ordered In₀.₃₇₅Ga₀.₅Al₀.₁₂₅Sb (No. 8), neutral gallium vacancy (site 4 of 4), 48-atom cell by HSE06 hybrid DFT (remark: doubtful: a hybrid seldom loses a moment, so this one has probably kept a false state from its start) -> calculated gap between filled and empty levels 0.000 eV, net spin moment of the cell 0.000 μB, largest spin moment on one atom 0.000 μB
MnFe₃Se₄ (No. 111), indium at the manganese position, 1 in 4 by HSE06 hybrid DFT -> net spin moment of the cell 2 μB, largest spin moment on one atom 3.810 μB